{"formula": "RbAlO2", "sg": "Pna21", "case": "(010) surface, 11.9 Å film", "xc": "PBE", "surface energy [J/m2]": 1.0}
{"formula": "ZrO2 (zirconia)", "sg": "Pca21", "case": "(100) slab, d_slab = 7.9 Å", "xc": "PBEsol", "ionization potential [eV]": 7.3}
{"formula": "Ti2GeSi3", "sg": "C2", "xc": "LDA", "remark": "doubtful: it includes the strain energy of another functional's geometry", "formation energy [eV/atom]": -0.6}
{"formula": "TiSi (titanium monosilicide)", "sg": "Cmmm", "case": "(010) slab, d_slab = 8.4 Å", "xc": "PBE", "mean distance to the nearest neighbour [Å]": 2.636, "distance between the film's outermost nuclei [Å]": 6.327, "shortest distance between two atoms [Å]": 2.634}
{"formula": "PtCuAl4", "sg": "P4/mmm", "xc": "PET-MAD-S 1.6 (machine-learned potential)", "formation energy [eV/atom]": -0.6}
{"formula": "ZnCd3Se4", "sg": "I-42m", "xc": "r2SCAN+D4", "shear modulus (Hill average) [GPa]": 14.78, "Young's modulus (Hill average) [GPa]": 37.79}
{"formula": "PdNi3", "sg": "P4/mmm", "xc": "PET-OMat-S (machine-learned potential)", "formation energy [eV/atom]": 0.0}
{"formula": "NaLiBa6N2", "sg": "P-6m2", "xc": "PBEsol", "volume [Å³/atom]": 40}
{"formula": "YIn2GaN4", "sg": "Cm", "case": "(010) slab, d_slab = 7.1 Å", "xc": "HSE06@PBE", "calculated band gap [eV]": 1.9}
{"formula": "YScInN3", "sg": "I4mm", "case": "(110) slab, d_slab = 7.0 Å", "xc": "r2SCAN", "mean distance to the nearest neighbour [Å]": 2.248, "distance between the film's outermost nuclei [Å]": 4.841, "shortest distance between two atoms [Å]": 2.162}
{"formula": "BaCr2As2", "sg": "I4/mmm", "xc": "SevenNet-l3i5 (machine-learned potential)", "remark": "not the ground state", "volume [Å³/atom]": 22}
{"formula": "Ga3AlN2P2", "sg": "Cmm2", "xc": "PET-OMat-S (machine-learned potential)", "shear modulus (Hill average) [GPa]": 64.94, "Young's modulus (Hill average) [GPa]": 162.0, "Poisson's ratio (Hill average)": 0.247, "Vickers hardness (empirical estimate) [GPa]": 9.806, "longitudinal speed of sound in a polycrystal [km/s]": 6.703, "transverse speed of sound in a polycrystal [km/s]": 3.885}